According to r2SCAN meta-GGA, monoclinic cesium magnesium tin phosphide (Cs$_{2}$Mg$_{3}$SnP$_{4}$) in #8 has a modulus of rigidity (G) of 23 GPa and a Young's modulus E of 58 GPa.

At the r2SCANh level, BaAg2SnS4 in I222 shows a high-frequency dielectric constant of 5.58, a min ω$_{opt}$(Γ) of 47 1/cm and a highest Γ-point phonon frequency including LO–TO splitting of 376 1/cm.

According to r2SCAN meta-GGA, monoclinic La$_{3}$B$_{2}$N$_{3}$ in #10 has a modulus of rigidity (G) of 69 GPa and a Young's modulus E of 170 GPa.

According to r2SCAN meta-GGA, tetragonal intermetallic Sc$_{5}$Mo$_{2}$ in #139 has a ΔE$_{f}$ of 0.05 eV per atom.